Crystal; Space group; Case; Functional; Remark; Surface energy γ [J/m²]
(001) Ag3Te2 surface; P-421m, #113; 10.2 Å film; BEEF-vdW; doubtful: it includes the strain energy of another functional's geometry; 0.24
(010) Bi2SSe2 surface; Pnma, #62; 6.1 Å film; PET-MAD-S 1.6 (machine-learned potential); -; 0.40
(110) Au8Ge surface; I4/mmm, #139; 18.5 Å film; r²SCAN+SOC; doubtful: it includes the strain energy of another functional's geometry; 1.05
(11-20) YbHg2 surface; P6/mmm, #191; 9.7 Å film; GAM; doubtful: it includes the strain energy of another functional's geometry; 0.32